Computed values

Crystal & Space group & System & Method & Result \\
\hline
hexagonal aluminium diboride & P6/mmm & - & WC & D(E) averaged from about 0.4 eV below to about 0.4 eV above EF 0.126 states/eV per atom \\
tetragonal SrMg₄Pd₂ intermetallic & P4₂/mnm & - & SG4 & D(E) averaged from about 0.4 eV below to about 0.4 eV above EF 0.427 states/eV per atom \\
SrMnGa2Ge & P2/m & Si substituting for Ga, 1 in 12 & r2SCAN+rVV10 & D(E) averaged from about 0.4 eV below to about 0.4 eV above EF 0.420 states/eV per atom; spin polarisation in the vicinity of the Fermi level 13.75 %; total spin moment ms of the cell 11.1 μ_B; maximum atom-resolved spin moment 2.240 μ_B \\
orthorhombic TiAg₄ intermetallic & Immm & - & HSE06 & D(E) averaged from about 0.4 eV below to about 0.4 eV above EF 0.440 states/eV per atom \\
Hf3InN & Cmcm & Pb substituting for In, 1 in 6 & r²SCAN & D(E) averaged from about 0.4 eV below to about 0.4 eV above EF 0.453 states/eV per atom \\
Pd4AuAl & C2/m & neutral H interstitial, 36-atom cell & r2SCAN-L & D(E) averaged from about 0.4 eV below to about 0.4 eV above EF 0.488 states/eV per atom \\
Ti5V7 & P-3m1 & Ta substituting for Ti (next to 6 V), 1 in 15 & SG4 & D(E) averaged from about 0.4 eV below to about 0.4 eV above EF 1.887 states/eV per atom \\
rhombohedral BaCa₂Mg₂In₂ intermetallic & R-3m & lead-on-indium substitution (Pb_In), sublattice concentration 1/8 & HSE06 & D(E) averaged from about 0.4 eV below to about 0.4 eV above EF 0.338 states/eV per atom \\
trigonal barium scandium ruthenium oxide Ba₃ScRu₂O₉ & P-3m1 & potassium-on-barium substitution (K_Ba) (site 1 of 2), sublattice concentration 1/6 & PBEsol & D(E) averaged from about 0.4 eV below to about 0.4 eV above EF 0.479 states/eV per atom; total spin moment ms of the cell 0.000 μ_B; maximum atom-resolved spin moment 0.994 μ_B \\
cubic Mo₆CoRh intermetallic & Pm-3 & - & r²SCAN & D(E) averaged from about 0.4 eV below to about 0.4 eV above EF 0.968 states/eV per atom; spin polarisation in the vicinity of the Fermi level -8.94 %; shear modulus (VRH average) 108.1 GPa; Young's modulus (Voigt–Reuss–Hill average) 285.9 GPa; maximum atom-resolved spin moment 1.804 μ_B; ΔH_mix relative to Mo₃Rh (Pm-3n) and Mo₃Co (Pm-3n) -1.317 meV atom⁻¹ \\
triclinic SnZrS₃Se & P1 & - & rVV10 & D(E) averaged from about 0.4 eV below to about 0.4 eV above EF 0.189 states/eV per atom \\
NiAgCu3 & Cm & - & LDA & D(E) averaged from about 0.4 eV below to about 0.4 eV above EF 0.595 states/eV per atom; maximum atom-resolved spin moment 0.000 μ_B \\